Calculated properties

HSE06 hybrid DFT predicts that SiH₄Te (Amm2, no. 38) has a calculated minimum direct band gap of 3.28 eV, a calculated Eg (with SOC) of 3.22 eV and a calculated minimum vertical band gap in the presence of SOC of 3.24 eV. r2SCAN meta-GGA gives SnPO₄ (P2₁/c, no. 14) a modulus of elasticity in shear of 42.2 GPa, an elastic modulus (E) of 100 GPa, a negative ratio of transverse to axial strain of 0.19, a density of 4.40 g/cm3, a modulus of hydrostatic compression of 45.9 GPa and a universal elastic anisotropy (AU) of 0.93. r2SCAN meta-GGA predicts that the Pd-Zn compound Pd₅Zn₆ (Immm, no. 71) has an average Bader charge of Pd of -0.53 e and an average Bader charge of Zn of 0.44 e. r2SCAN meta-GGA predicts that La₂Pd₄Pt₂Ge (lanthanum palladium platinum germanide) (I4/mmm, no. 139) has an average Bader charge of La of 1.67 e, an average Bader charge of Pd of -0.48 e, an average Bader charge of Pt of -0.89 e and an average Bader charge of Ge of 0.35 e. r2SCAN meta-GGA predicts that Rb₂Cu₂CrS₄ (rubidium copper chromium sulfide) (P4₂/mcm, no. 132) has a modulus of elasticity in shear of 20.0 GPa, an elastic modulus (E) of 50.5 GPa, a negative ratio of transverse to axial strain of 0.26, a density of 3.87 g/cm3, a modulus of hydrostatic compression of 35.2 GPa and a universal elastic anisotropy (AU) of 0.28. r²SCAN+rVV10 predicts that Ag₂SnTeSe₂ (Cmc2₁, no. 36) has a rate of change of the band gap with pressure of 24.6 meV/GPa, a calculated band gap volume deformation potential of -1.16 eV, a calculated logarithmic volume derivative of the minimum direct bandgap of -0.97 eV and a modulus of hydrostatic compression of 47.2 GPa. r²SCAN shifted to the HSE06 gap predicts that PbTmCuSe₃ (lead thulium copper selenide) (Pnma, no. 62) (remark: 4f levels left out) has a calculated blueshift of the absorption onset from the bandgap of 0.24 eV, a photon energy at which the direct absorption coefficient reaches 10 μm⁻¹ of 2.70 eV, a direct-transition absorption coefficient α(589 nm) of 0.00 per μm and a theoretical maximum power conversion efficiency of a 0.5 μm thick solar cell from direct absorption of 15.8 %. r2SCAN meta-GGA gives CrS₂ (chromium sulfide) (Fd3̄m, no. 227) an EFG Vzz (Cr) of 1.56 ×10²¹ V/m², a (Vxx − Vyy)/Vzz at the Cr site of 0.00, an absolute value of eQV_zz/h at the chromium nucleus of 5.68 MHz, a frequency of the uppermost Cr NQR line of 2.84 MHz, an EFG Vzz (S) of -1.79 ×10²¹ V/m² and a (Vxx − Vyy)/Vzz at the S site of 0.00. r²SCAN+U+rVV10 shifted to the HSE06 gap gives ZrTiBr₄ (zirconium titanium bromide) (Cm, no. 8) a static refractive index n(0) of 2.90, a high-frequency dielectric constant of 8.40, a refractive index at a wavelength of 589 nm of 2.63, a birefringence in the long-wavelength limit of 1.418, a double refraction for 589 nm light of 1.061 and a photon energy at which the direct absorption coefficient reaches 1 μm⁻¹ of 1.10 eV. r²SCAN+rVV10 predicts that Ba₃ScTe₅ (barium scandium telluride) (P6₃/mcm, no. 193) has an optical absorption per unit volume of a small spherical particle in water between 400 and 700 nm of 7.6 μm²/μm³ and an optical absorption per unit volume of a small spherical particle in water between 700 and 1350 nm of 8.5 μm²/μm³. r2SCAN meta-GGA gives Sr₂GeSi₂ (C2/m, no. 12) an EFG Vzz (Ge) of 10.7 ×10²¹ V/m², a (Vxx − Vyy)/Vzz at the Ge site of 0.85, an absolute value of eQV_zz/h at the germanium nucleus of 50.8 MHz and a frequency of the uppermost Ge NQR line of 7.95 MHz. r²SCAN+rVV10 shifted to the HSE06 gap predicts that Hg2PaBr4 (C2/m) has a static refractive index n(0) of 2.21, a high-frequency dielectric constant of 4.88, a refractive index at a wavelength of 589 nm of 2.34, a birefringence in the long-wavelength limit of 0.090, a double refraction for 589 nm light of 0.204 and a photon energy at which the direct absorption coefficient reaches 1 μm⁻¹ of 1.76 eV. r2SCAN meta-GGA predicts that LaIrP (lanthanum iridium phosphide) (P2₁3, no. 198) has a real part of the relative permittivity at 633 nm of 8.0 and an absorptive part ε2 of the complex permittivity for 633 nm light of 24. r2SCAN meta-GGA predicts that the Sc-Hf-Zr compound ScHf₂Zr (R3m, no. 160) has an Im ε_inter at ħω = 3 eV of 13 and an Im ε_inter at ħω = 5 eV of 7.8. HSE06 hybrid DFT gives Ba₆N₃Br₂Cl (C2/m, no. 12) a calculated band gap Eg of 1.90 eV. r²SCAN+rVV10 predicts that C20H12CuN2O4 (C2/c) has a magnetic moment on the nitrogen atom of 0.06 Bohr magnetons and a magnetic moment on the copper atom of 0.64 Bohr magnetons. r²SCAN+rVV10 gives Y₂ScSe₄ (yttrium scandium selenide) (Imma, no. 74) an EFG Vzz (Sc) of -1.23 ×10²¹ V/m², a (Vxx − Vyy)/Vzz at the Sc site of 0.06, an absolute value of eQV_zz/h at the scandium nucleus of 6.53 MHz and a frequency of the uppermost Sc NQR line of 1.40 MHz. HSE06 hybrid DFT predicts that Rb₂TlCu₂Cl₆ (rubidium thallium copper chloride) (P1̄, no. 2) has a calculated single-spin-channel band gap of 4.89 eV. r2SCAN meta-GGA predicts that AmMoN3 (C2/c) has an EFG Vzz (Mo) of 5.61 ×10²¹ V/m², a (Vxx − Vyy)/Vzz at the Mo site of 0.41, an absolute value of eQV_zz/h at the molybdenum nucleus of 2.99 MHz and a frequency of the uppermost Mo NQR line of 0.868 MHz. r²SCAN+U gives SrNi₂(PO₄)₂ (P1̄, no. 2) a magnetic moment of 0.00 μB per atom. r2SCAN meta-GGA gives Ag₂ZnSiO₄ (Pc, no. 7) a number of 4d electrons per silver atom in filled states of 9.9, an occupied Ag 4d band center relative to the valence band maximum of -1.64 eV, a number of 3d electrons per zinc atom in filled states of 9.9, an occupied Zn 3d band center relative to the valence band maximum of -4.65 eV, a number of 3p electrons per silicon atom in filled states of 0.9 and an occupied Si 3p band center relative to the valence band maximum of -4.90 eV. r2SCAN meta-GGA gives the La-Pd-Au-In compound LaPdAuIn₂ (P4/nmm, no. 129) an average atomic basin volume of lanthanum from Bader analysis of 24.3 Å³, an average atomic basin volume of palladium from Bader analysis of 22.9 Å³, an average atomic basin volume of gold from Bader analysis of 28.7 Å³ and an average atomic basin volume of indium from Bader analysis of 21.0 Å³. r²SCAN+rVV10 gives Rb₂Ge₂S₅ (C2/c, no. 15) a nearest-neighbour Ge–S distance of 2.12 Å and a nearest-neighbour Rb–S distance of 3.26 Å. r2SCAN meta-GGA gives the Tb-Mn-Sn compound TbMn₆Sn₆ (P6/mmm, no. 191) a lightness (L*) of 79, an a* (CIELAB colour) of 0.00, a b* value of 6 and a C* (CIELAB color) of 6.